Calculated properties

LuNi₄P₂ (P4₂/mnm) by r2SCAN -> absorptive part of the interband relative permittivity at 0.5 eV 112, absorptive part of the interband relative permittivity at 0.75 eV 55, absorptive part of the interband relative permittivity at 1 eV 33, absorptive part of the interband relative permittivity at 1.25 eV 24, absorptive part of the interband relative permittivity at 1.5 eV 20, absorptive part of the interband relative permittivity at 2 eV 13
MgGeIrO6 (P-31c) by r²SCAN with spin–orbit coupling -> magnetic anisotropy energy density 17.8 MJ/m³, MCA energy 11 meV per magnetic atom
Zr₁₀RhSnSb₄ (I422), 119Sn Mössbauer parameters by r2SCAN -> Sn isomer shift relative to CaSnO₃ or SnO₂ 1.60 mm/s, ΔEQ(Sn) -0.60 mm/s, electric field gradient Vzz at Sn 7.24 ×10²¹ V/m², quadrupole asymmetry parameter for tin 0.00
VNi9Al2 (P4/mmm) by r2SCAN -> elastic stiffness constant C11 303 GPa, elastic stiffness constant C12 171 GPa, elastic stiffness constant C13 173 GPa, elastic stiffness constant C33 299 GPa, elastic stiffness constant C44 153 GPa, elastic stiffness constant C66 149 GPa
La₂Pd₃AgAl₄ (P-4m2) by r2SCAN -> electric field gradient Vzz at La 6.20 ×10²¹ V/m², quadrupole asymmetry parameter for lanthanum 0.08, magnitude of e²qQ/h at the La site 30.9 MHz, highest pure quadrupole resonance frequency of lanthanum 6.61 MHz, electric field gradient Vzz at Ag 2.45 ×10²¹ V/m², quadrupole asymmetry parameter for silver 0.00
Mg₉In₂Sn (P4/mmm) by r2SCAN -> reflectivity (450 nm) 79 %, reflectivity (550 nm) 79 %, reflectivity (633 nm) 79 %, reflectivity (650 nm) 79 %
CaAgF₄ (I4₁/a) by r2SCAN -> electron effective mass m* 27.00 m_0
Ba₂PdAuBi₂ (P-6m2) by r²SCAN+rVV10 -> elastic stiffness constant C11 99.0 GPa, elastic stiffness constant C12 61.2 GPa, elastic stiffness constant C13 22.7 GPa, elastic stiffness constant C33 61.0 GPa, elastic stiffness constant C44 22.1 GPa